Calculated properties

Ge2 Os2 Pu1 (space group I4/mmm) / DFT-PBEsol / formation enthalpy -0.27 eV atom⁻¹
As1 Nb3 P3 Ta1 (space group Cm), -1.5% isotropic strain within the (001) plane / TPSS / computed E_gap 0.00 eV